* freestanding (101)-oriented monoclinic HfO2 (P21/c) thin film with a thickness of 3 cation layers, bare surfaces: r²SCAN+rVV10 (remark: not checked against measurements; the film left that phase as it relaxed, and what it became depends on the search; the k-mesh can miss a band edge) ionisation energy (mean of both faces) 9.07 eV, calculated band gap (counting any surface states) 5.51 eV
* freestanding (-111)-oriented monoclinic ZrO2 (P21/c) thin film with a thickness of 5 cation layers, surface loading of 6 H2O for every 44 Å² of each face: r²SCAN+rVV10 (remark: the same calculation in HSE06 missed its lab check; some molecules are loosely bound and turn easily; sensitive to the arrangement of H; the k-mesh can miss a band edge) ionisation energy (from the bulk band edge, mean of both faces) 5.63 eV
* freestanding (100)-oriented monoclinic Hf0.5Zr0.5O2 (P21/c) thin film with a thickness of 6 cation layers, 27 Å² in-plane cell with alternate Hf and Zr layers, 1 O replaced by 1 × 2 F at each of the two surfaces: r²SCAN+rVV10 (remark: not checked against measurements; the k-mesh can miss a band edge) ionisation energy (mean of both faces) 9.06 eV, electron affinity (mean of both faces) 4.64 eV